Computed values

Calculations on WMn2Si [Fm-3m] with DFT-r2SCAN yield a V/N of 11.9 Å3/atom.

With DFT-PBEsol, we obtain for Nb3B2 [P4/mbm] a V/N of 12.4 Å3/atom.